DFT results

According to r2SCAN with HSE06 band edges, a film of La3S4 on SiGe(001) (remark: this method failed its lab check) has an n-SBH of 0.29 eV and a p-SBH of 0.75 eV.
According to r2SCAN+rVV10, α2-Ti3Al(10-10) on top of hexagonal MoTe2(0001) (remark: this method failed a lab check: work of separation) has a W_sep of 1.35 J/m^2.
At the r2SCAN+rVV10 level, cubic ScB12(110) on top of Th3P4-type Th3Sb4(110) shows a shortest interatomic distance across the interface of 2.26 angstrom and an interface dipole of 0.12 eV.
At the r2SCAN+rVV10 level, cubic Dy2O3(110) on top of cubic ZnS(110) shows a W_sep of 1.47 J/m^2, a shortest interatomic distance across the interface of 1.94 angstrom and an interface dipole of -2.42 eV.
According to r2SCAN+rVV10, orthorhombic Fe3C(010) on top of rhombohedral Fe2O3(0001) (remark: this method failed a lab check: work of separation) has a W_sep of 3.30 J/m^2.
At the r2SCAN+rVV10 level, SnS2 on GeH (remark: unreliable, as it has next to no gap) shows an adhesion energy of 8.24 meV/Å², an interlayer separation of 2.655 angstrom and an interface dipole of -0.02 eV.
According to a dielectric-dependent hybrid+SOC, Bi0.5La0.5AlO3/KSbO3 grown on NdGaO3(001) (remark: this method failed a lab check: barrier for electrons) has a conduction band lineup (second layer measured from the first layer) of -3.512 eV.
According to DFT-r2SCAN, the largely disordered Mg3V–amorphous HfO2 interface, with 2 interfacial O atoms per nm² (remark: a learned potential made the glass) has an electrode work function (WF) after interface cleavage of 3.652 eV and an unrelaxed work of separation of 2.779 J/m^2.